Simulation summary

RPBE//rev-vdW-DF2 predicts that MoOCl<sub>4</sub>* dissociation into MoOCl<sub>3</sub>* and Cl* on the Si-terminated (112) surface of tetragonal MoSi<sub>2</sub> with 19.4 preadsorbed Mo atoms per nm² (1.24 nm² surface supercell) (remark: the surface itself rearranges; the layer rearranges into a lower form than its reference; an adsorbed state may be short-lived; it may split as it lands; the saddle has no imaginary mode on a rigid slab; an earlier saddle may be higher; the top lies below the separated reactants or products) has an E<sub>a</sub> from the adsorbed reactant of -0.09 eV.

rev-vdW-DF2 predicts that the reaction Me-amd* → CH3CNCH3* + CH3N* on Al-terminated RuAl(100) (Me-amd: N,N'-dimethylacetamidinate) (remark: this method missed its lab check) has an E<sub>a</sub> from the adsorbed reactant of 1.19 eV.

RPBE//rev-vdW-DF2 gives the dissociation of adsorbed AlH<sub>2</sub>I into adsorbed AlHI and H on Cu(111) an E<sub>a</sub> from the adsorbed reactant of 0.09 eV and a transition-state energy relative to the gas-phase reactant of -0.94 eV.

optB88-vdW//rev-vdW-DF2 gives the reaction CH3C* → CH3* + C* on Al/Sc-terminated Al3Sc(111) (remark: the same calculation in rev-vdW-DF2 missed its lab check) an E<sub>a</sub> from the adsorbed reactant of 1.68 eV.